First-principles data

At the r2SCAN+U level, VNbAlO6 (No. 102) shows a nearest-neighbour bond length d(Al–O) of 1.89 angstrom, a nearest-neighbour bond length d(V–O) of 1.91 angstrom and a nearest-neighbour bond length d(Nb–O) of 1.93 angstrom.

According to r2SCAN meta-GGA, Zn12Pd5La2 (No. 166) has an imaginary part of the dielectric constant due to interband transitions at 0.5 eV of 119, an imaginary part of the dielectric constant due to interband transitions at 0.75 eV of 69, an imaginary part of the dielectric constant due to interband transitions at 1 eV of 46, an imaginary part of the dielectric constant due to interband transitions at 1.25 eV of 39, an imaginary part of the dielectric constant due to interband transitions at 1.5 eV of 23 and an imaginary part of the dielectric constant due to interband transitions at 2 eV of 14.